Within r²SCAN, Bi3Sb (R3m) is found to have a −ε1/ε2 at 1550 nm of 0.00, a reflectivity at 1550 nm of 74 % and a reflectance difference between polarizations at 1550 nm of 10 points.
Within r²SCAN, Nd2O2(CN2) (P-3m1) is found to have a V/N of 15.7 A^3/atom.
Within AMSET without the carriers' screening of phonons (r2SCAN's bands fitted to HSE06's, with spin-orbit coupling), ordered Mg0.25Hg0.25Cd0.5S (I-42m, tetragonal) is found to have a Fröhlich scattering fraction for electrons in the impurity-free crystal at 600 K of 96 %, an n-type power factor anisotropy at 600 K (AMSET, best-axis peak over worst-axis value at the same doping) of 1.1, a maximum n-type power factor along the best axis at 600 K (AMSET) of 2.8 μW/(cm K²), an electrical conductivity σ calculated with AMSET for 10¹⁹ cm⁻³ electron doping at 600 K of 69 S/cm and an AMSET-calculated mobility at 600 K for an electron concentration of 10¹⁹ cm⁻³ of 43 cm2/V·s.
Within r²SCAN, BaSrHfNbO6 (F-43m, cubic) (remark: the magnetic order is undecided) is found to have a maximum local magnetic moment of 0.17 μB, a saturation magnetisation μ_0M_s of 0.00 T, an absolute DOS spin polarization at EF of 0.00 % and an energetic preference for ferromagnetism over the lowest-lying alternative ordering of -3 meV per magnetic atom.
The (100) surface of NbFeSb (F-43m) (no spin) was studied in r²SCAN, where its γ_surf equals 2.41 J/m².
Within r²SCAN, Ti3PtC2 (titanium platinum carbide) (P63/mmc, hexagonal) is found to have a net spin moment of 0.00 μB/atom.
Ca3HgO4 (calcium mercury oxide) (Pmmn, orthorhombic) was studied in r2SCAN+rVV10, where its net spin moment equals 0.00 μB/atom.
Hg2GeSiAs4 (I-4) was studied in r2SCAN+rVV10, where its V/N equals 24.4 A^3/atom.
Within r²SCAN, Na2ZrSe3 (sodium zirconium selenide) (C2/m, monoclinic) is found to have a G-modulus of 26 GPa and a Young modulus of 64 GPa.
Within r²SCAN, CuZn2AlTe4 (I-4) is found to have a G-modulus of 26 GPa and a Young modulus of 67 GPa.
The (101) surface of TlIn5S6 (P21/m) was studied in r²SCAN, where its γ_surf equals 0.27 J/m².
Within HSE06, MgFe2PdO6 (magnesium iron palladium oxide) (R3, rhombohedral) is found to have a V/N of 10.2 A^3/atom.
Within r²SCAN, ordered Hf0.125Ti0.875N (Fm-3m, cubic) is found to have an enthalpy of formation of -1.92 eV per atom.
Within HSE06, Fe2Ti2O7 (iron titanium oxide) (C2/m, monoclinic) is found to have a birefringence Δn (λ = 193 nm, HSE06 bands) of 0.240 and an index of refraction at λ = 193 nm (HSE06) of 2.11.
Within r2SCAN+U, α-nickel molybdate is found to have an enthalpy of formation of -1.74 eV per atom. In experiments on it, the formation enthalpy is -251.3 kcal/mol (298 K).
Within r2SCAN+U, γ-ferrous orthosilicate is found to have a maximum local magnetic moment of 3.50 μB, a saturation magnetisation μ_0M_s of 0.00 T and an energetic preference for ferromagnetism over the lowest-lying alternative ordering of -6 meV per magnetic atom. Experiment gives Fe2SiO4 (Pnma) an ordered moment of 4 μB (for Fe, 4.2 K, Fe II site).
Within r²SCAN, Ba5Bi2O2 (barium bismuth oxide) (P4/mmm, tetragonal) is found to have a V/N of 34.5 A^3/atom.
Within phonons at Γ and the response to a field (r2SCAN), Cu2SiS3 (Cmc21, orthorhombic) is found to have a low-frequency dielectric constant used as input to AMSET of 9.6 and an effective polar optical phonon energy of 50 meV.
GdNbO4 (C2/c) was studied in r²SCAN, where its ρ equals 6.85 g cm⁻³, its energy above the lowest-energy combination of other phases equals -113 meV/atom and its atomization energy per atom equals 7.05 eV per atom.
CaRu2Si2 (I4/mmm) was studied in r²SCAN, where its V/N equals 16.9 A^3/atom.
Within HSE06, CdO (P63/mmc) is found to have a calculated E_gap of 1.11 eV. In experiments on CdO (Fm-3m), the optical gap is 2.5 eV.
Within r²SCAN, pyrochlore gadolinium ruthenate is found to have a V/N of 12.2 A^3/atom.
Sr2TaVO6 (I4/m) was studied in r2SCAN+U, where its V/N equals 12.4 A^3/atom.
GaSiTe (R-3m) was studied in r2SCAN+rVV10, where its enthalpy of formation equals -0.25 eV per atom.